1. amorphous InZnO_x (In/Zn = 1/2), O atom (neighbours Zn at 1.87 Å (which has 4 O), Zn at 2.05 Å (4 O), In at 2.12 Å (6 O), In at 2.13 Å (6 O); 3.88 Å from the defect) at an O vacancy holding one H (charge +1; as H on metal; the missing O was bonded to 5 Zn; nearest metals Zn at 1.9 Å, Zn at 2.0 Å, Zn at 2.1 Å, Zn at 2.4 Å and Zn at 2.5 Å): r²SCAN ΔSCF (remark: not checked against measurements; a learned potential made the glass; without the cell's charged background, about 0.2 eV higher per unit of positive charge) core-level O 1s binding-energy shift (relative to its element's mean in the defect-free film) 0.07 eV
2. amorphous Ga-Zn oxide (Ga:Zn = 5:1), O atom (neighbours Ga at 1.80 Å (which has 4 O), Ga at 1.86 Å (4 O), Zn at 1.99 Å (4 O)), defect-free, quenched sample 3, 1 eV broadening, energy scale calibrated to ZnO's measured peak: r²SCAN with half a core hole (remark: such values missed their lab check; a learned potential made the glass) onset of the O K-edge absorption (where the cross-section reaches 0.25 Mb) 532.56 eV, centroid of the O K-edge absorption (over 528 to 548 eV) 539.19 eV, peak energy of the O K-edge absorption (the only peak) 536.7 eV
3. F on O's site in amorphous In-Ga-Zn oxide (In:Ga:Zn = 1:4:1): DD-PBE0 (remark: a learned potential made the glass; not checked against measurements; a lower hop is often missed; one hop doesn't show how mobile it is) standard deviation over sites of the lowest single-hop barrier (charge +1, F moves to another place) 0.62 eV
4. TiN(001)/monoclinic HfO<sub>2</sub>(010)/TiN(001) capacitor with excess oxygen (7.5 atoms/nm²), N atom (bonded to 1 C at 1.42 Å and 4 Ti at 2.16 to 2.22 Å; bonded to the added C; in the electrode's outer plane) at C on O's site (1.0 Å outside the electrode's outer plane) in a stack: r²SCAN ΔSCF (remark: atoms' shifts narrowly missed their lab check; one small model of the interface; includes a wider rearrangement of the stack; atoms move off their sites) core-level N 1s binding energy (from the Fermi level, calibrated to one measured line) 397.68 eV, core-level N 1s binding-energy shift (relative to the mean line inside the electrode without the defect) 0.62 eV
5. β-Si<sub>3</sub>N<sub>4</sub>(0001) with a mixed termination of 6.0 NH<sub>2</sub> nm⁻² and 6.0 NH nm⁻², etch step (*N)2(*NH)Sn(NH2) + HF(g) + H2O(g) → (*N)2(*NH)SnF + H2O(g) + NH3(g) (HF replacing NH2, with H2O as the proton's relay; Sn in place of the reacting Si atom), 1.50 nm² cell: transition-state theory on HSE06-D3(BJ)//r²SCAN+rVV10 (remark: r2SCAN+rVV10 missed its lab check on barriers; a proton is already shared or passed in the adsorbed state; the products lie above the transition state) log10 of the rate constant of crossing the barrier in s⁻¹ (from the adsorbed state, 25 °C) 6.7, log10 of the rate constant of crossing the barrier in s⁻¹ (from the adsorbed state, 250 °C) 9.2, log10 of the rate constant of crossing the barrier in s⁻¹ (from the adsorbed state, 600 °C) 10.5
6. zinc blende GaAs, Ga-site Au, charge 0, spin 1, about C3v symmetry, nucleus: As with 4 Ga at 2.45 to 2.47 Å, 6.19 Å from the atom with the most spin, mean of 6 alike: PBEsol on HSE06 geometries (remark: the ground state is unsure; sensitive to the k-mesh) net spin on the atom (in its Voronoi cell) 0.041 electrons
7. ZrSi2 (Cmcm), dissolved Cr, rich limits set by the pure elements or spontaneous vacancies, ignoring other compounds: PBEsol on r²SCAN geometries (remark: the same calculation in r2SCAN missed its lab check; may not be converged with the cell's size; this route is in doubt) equilibrium activation energy of diffusion by Zr vacancies, from its most stable site (Zr-rich) 10.22 eV, equilibrium activation energy of diffusion by Zr vacancies, from its most stable site (Si-rich) 5.66 eV
8. bare WC(0001), ending in W, ordered monolayer of the thiol C6H6S (R-SH → RS* + ½ H2, R = phenyl), 3.9 molecules per nm², 2 per cell: rev-vdW-DF2 (remark: not checked against measurements; a ring has leant over, and binds through its carbons) reaction energy per molecule (from the uncoated surface and the gas, negative if favourable) -3.00 eV, reaction energy per area (from the uncoated surface and the gas, negative if favourable) -11.7 eV/nm²
9. Ru (P6<sub>3</sub>/mmc, hexagonal), Ti_Ru + H_i defect complex, 96-site supercell: r²SCAN Ti-H distance (in the most stable configuration found) 1.98 Å
10. amorphous InZnO_x (In/Zn = 1/3), O atom (bonded to 2 In and 2 Zn; 3.31 Å from the defect) at an O vacancy holding two H (charge +2; as one H on metal and a hydroxyl; the missing O was bonded to 3 In and 1 Zn; nearest metals Zn at 1.7 Å, In at 2.0 Å, In at 2.6 Å, In at 3.0 Å and In at 3.6 Å): HSE06 on r²SCAN geometries (remark: such values missed their lab check; a learned potential made the glass; the sign means little, as η is near 1) quadrupole coupling C_Q of ¹⁷O -2.56 MHz
11. In-Ga-Zn oxide (amorphous, 1:3:6 metal atomic ratio), O atom (bonded to 1 In and 3 Zn; 3.41 Å from the defect) at interstitial H (charge +1; as a hydroxyl; nearest metals Zn at 2.4 Å, Zn at 2.4 Å, Zn at 2.5 Å, In at 2.8 Å and Ga at 2.8 Å): LAK on r²SCAN geometries (remark: such values missed their lab check; a learned potential made the glass; includes a lasting rearrangement of the glass) quadrupole coupling C_Q of ¹⁷O -3.31 MHz
12. wurtzite GaN (P6<sub>3</sub>mc, hexagonal), complex formed by Ga-site B and Ga-site Sc, charge +1, Cs symmetry: HSE06 at r²SCAN's lattice mean distance from B to 3 N neighbours (for the defect's B) 1.513 Å